DFT results

Q: What does DFT-r2SCAN give for Y4ScIn2 (space group R-3m)?
A: The mean interband ε2 from 800 to 2500 nm is 27.

Q: What does DFT-r2SCAN give for CuAgF₄ (space group No. 140)?
A: The electron density of states mass is 4.2 m_e, the effective density of conduction states at 300 K is 2.1e+20 per cm³, the distance to the next conduction band is 0.00 eV, the hole mass is 4.2 m_e, the hole density of states mass is 6.8 m_e and the effective density of valence states at 300 K is 4.4e+20 per cm³.

Q: What does r2SCAN+rVV10 give for CaS₂O₃·6H₂O (space group No. 2)?
A: The hole mass (at 25° from [101]) is 33 m_e.

Q: What does DFT-r2SCAN give for PaSnN (space group P4/nmm)?
A: The calculated band gap with spin-orbit coupling is 0.00 eV.

Task: estimate the r2SCAN+U result for Li4Ni3Co3Sn2O16 (space group Cm).
Answer: other spins edge below the valence band top 0.43 eV and other spins edge above the conduction band bottom 0.36 eV

Task: estimate the DFT-r2SCAN result for TaAl4 (space group I4/m).
Answer: quadrupole coupling size (Al) 8.98 MHz and highest NQR line (Al) 2.47 MHz

Q: What does DFT-r2SCAN give for Pb2MgTeO6 (space group Fm-3m)?
A: The electrons per atom (filled shells, Te 5p) is 1.2, the band centre from the valence band top (filled shells, Te 5p) is -5.38 eV, the electrons per atom (filled shells, O 2p) is 5.1 and the band centre from the valence band top (filled shells, O 2p) is -2.24 eV.

Task: estimate the r2SCAN+U+rVV10 shifted to the HSE06 gap result for VNiTlBr₆ (space group No. 5).
Answer: calculated onset above band gap 0.06 eV, onset of direct absorption at 10 per μm 3.56 eV, direct absorption at 589 nm 0.00 per μm and efficiency of an ideal solar cell 0.5 μm thick by direct absorption 17.1 %

Q: What does DFT-HSE06 give for Sn2TeS3 (space group C2/m)?
A: The calculated least direct gap is 1.22 eV, the calculated band gap with spin-orbit coupling is 1.04 eV and the calculated least direct gap with spin-orbit coupling is 1.16 eV.

Task: estimate the r2SCAN shifted to the HSE06 gap result for CrInZnSe₄ (space group No. 74).
Answer: refractive index at long wavelengths 2.92, electronic permittivity 8.54, refractive index at 589 nm 3.55, birefringence at long wavelengths 0.050, birefringence at 589 nm 0.043 and onset of direct absorption at 1 per μm 1.89 eV

Task: estimate the DFT-r2SCAN result for Bi₂Rh₃As (space group No. 36).
Answer: states at the Fermi level 0.51 per eV per atom

Task: estimate the DFT-r2SCAN result for InPd₆Ge (space group No. 123).
Answer: plasma frequency 3.85 eV, rms Fermi velocity 3.61 ×10⁵ m/s, resistivity times mean free path 13.7 ×10⁻¹⁶ Ω m², lowest plasma frequency 3.82 eV, highest plasma frequency 3.92 eV and resistivity times mean free path along best axis 12.6 ×10⁻¹⁶ Ω m²